{"compound": "monoclinic Ni2BiTe3", "space_group": "C2/m", "method": "r²SCAN+rVV10", "average Bader charge of Bi [e]": 0.46, "average Bader charge of Ni [e]": -0.04, "average Bader charge of Te [e]": -0.13}
{"compound": "tetragonal Al5PdZr", "space_group": "P4/mmm", "method": "r2SCAN meta-GGA", "ħω_p [eV]": 4.74, "root-mean-square Fermi velocity [×10⁵ m/s]": 6.19, "λ × ρ0 [×10⁻¹⁶ Ω m²]": 15.4, "smallest intraband plasma frequency [eV]": 3.18, "ħω_p (max) [eV]": 5.36, "ρ0λ along the best axis [×10⁻¹⁶ Ω m²]": 12.5}
{"compound": "monoclinic Au6Ag2Pt", "space_group": "C2/m", "method": "r2SCAN meta-GGA", "product of resistivity and electron mean free path along the least favourable axis [×10⁻¹⁶ Ω m²]": 13.0}
{"compound": "monoclinic In11MgBa", "space_group": "C2/m", "method": "r2SCAN meta-GGA", "stiffness matrix element C44 [GPa]": 8.5, "stiffness matrix element C55 [GPa]": 5.8, "stiffness matrix element C66 [GPa]": 8.9, "stiffness matrix element C15 [GPa]": -3.4, "stiffness matrix element C25 [GPa]": -1.8, "stiffness matrix element C35 [GPa]": 1.9}
{"compound": "CuPtO2", "space_group": "Pmna", "method": "HSE06 hybrid DFT", "size of the largest magnetic moment inside any copper atomic sphere [μB]": 0.72}
{"compound": "monoclinic TbLaCs2S4", "space_group": "P2/m", "method": "HSE06 hybrid DFT", "remark": "4f levels left out", "theoretical band gap [eV]": 3.13}
{"compound": "monoclinic PdTi2Si2", "space_group": "C2/m", "method": "HSE06 hybrid DFT", "theoretical band gap [eV]": 0.00}
{"compound": "C20H20CdN2O8", "space_group": "P-1", "method": "r²SCAN+rVV10", "N 2p PDOS per atom integrated over occupied states": 3.4, "N 2p-band center vs. VBM (occupied states) [eV]": -4.79, "H 1s PDOS per atom integrated over occupied states": 0.6, "H 1s-band center vs. VBM (occupied states) [eV]": -6.46, "Cd 4d PDOS per atom integrated over occupied states": 10, "Cd 4d-band center vs. VBM (occupied states) [eV]": -6.74}